DFT results

Compound, Symmetry, Case, Method, Remark, Result
Li₂Au₂Ni, "Pmmn, No. 59", "(2,2) superlattice", DFT-LDA, doubtful, net magnetic moment 0.00 μB/atom
CuHg₂BSe₂S₂, "C2, No. 5", "(1,1) superlattice", MACE-MPA-0+D3(BJ) (machine-learned potential), -, formation energy -0.22 eV/atom
MoWIrPt₅, "Cm, No. 8", "(2,2) superlattice", DFT-LDA, doubtful: it includes the strain energy of another functional's geometry, formation energy -0.24 eV/atom
CsRbMgCdSb₂, "Pmm2, No. 25", "(1,1) superlattice", r2SCAN meta-GGA, -, bulk modulus 20 GPa
PdRu, "P6̄m2, No. 187", "(1,1) superlattice", N12, -, density of states within about 0.4 eV of the Fermi level 1.455 states/eV per atom
Mg₃ZnSeSTe₂, "Pm, No. 6", "(2,2) superlattice", HSE06 hybrid DFT, -, volume 27.9 Å³/atom
Nb2Fe, I4/mmm, -, GGA-PBEsol, -, formation energy -0.01 eV/atom
CsScTe₂, "R3̄m, No. 166", -, GGA-PBEsol, -, volume 34.5 Å³/atom